amorphous InGaZnO4 of low density (5.53 g/cm³), Ga atom (bonded to 4 O; 2.41 Å from the defect) at interstitial H (charge -1; as a hydroxyl; nearest metals Ga at 2.4 Å, In at 2.6 Å, In at 2.7 Å, Ga at 2.7 Å and Ga at 2.9 Å)
functional: LAK on r2SCAN geometries
remark: such values missed their lab check; a learned potential made the glass; metals trap two of the electrons, and in HSE06 such forms are almost never as stable as charge +1
gallium-71 quadrupolar coupling C_Q: 17.1 MHz